DFT results

Task: estimate the r2SCAN meta-GGA result for HfZrTiN3 (P3m1).
Answer: density of states within about 0.4 eV of the Fermi energy 0.337 states/eV per atom

Task: estimate the DFT (PBE) result for monoclinic Ge2Pd3PtSi2 (Pm).
Answer: density of states within about 0.4 eV of the Fermi energy 0.259 states/eV per atom

Task: estimate the DFT (PBEsol) result for rhombohedral Al5Co2IrNi2 (R3m).
Answer: density of states within about 0.4 eV of the Fermi energy 0.530 states/eV per atom, spin polarization near EF -7.80 % and maximum spin magnetic moment on a single atom 0.551 Bohr magnetons

Q: What does r2SCAN+SOC give for Al substituting for Cd in PbCdTe2 (R-3m) (14.3% Al)?
A: The density of states within about 0.4 eV of the Fermi energy is 0.158 states/eV per atom.